SevenNet-0 (machine-learned potential) gives PdFePt5 [Cm, No. 8] a Hill-averaged shear modulus G_H of 44.29 GPa, a VRH-averaged elastic modulus E of 124.2 GPa, a largest normal-mode wavenumber at the simulation cell's Brillouin-zone center of 180.6 cm-1, a ν_H of 0.402, an aggregate compressional wave velocity V_P of 3.864 km s⁻¹ and an aggregate shear-wave velocity V_S of 1.562 km s⁻¹.
PET-MAD-S 1.6 (machine-learned potential) predicts that Al3AsSb2 [P6_3mc, No. 186] has a Hill-averaged shear modulus G_H of 30.61 GPa, a VRH-averaged elastic modulus E of 77.73 GPa, an elastic stiffness c11 of 98.81 GPa, an elastic stiffness c12 of 38.19 GPa, an elastic stiffness c13 of 27.94 GPa and an elastic stiffness c33 of 120.6 GPa.
PET-OMat-S (machine-learned potential) predicts that Y6CSe5 [C2/m, No. 12] has a Hill-averaged shear modulus G_H of 39.65 GPa, a VRH-averaged elastic modulus E of 100.8 GPa, a ν_H of 0.272, an aggregate compressional wave velocity V_P of 4.726 km s⁻¹, an aggregate shear-wave velocity V_S of 2.647 km s⁻¹ and a Debye temperature (elastic) of 308.5 K.
SevenNet-l3i5 (machine-learned potential) predicts that Na5HCl4 [I4/mmm] has a Hill-averaged shear modulus G_H of 13.70 GPa, a VRH-averaged elastic modulus E of 34.33 GPa, an elastic stiffness c11 of 42.21 GPa, an elastic stiffness c12 of 16.22 GPa, an elastic stiffness c13 of 11.93 GPa and an elastic stiffness c33 of 44.05 GPa.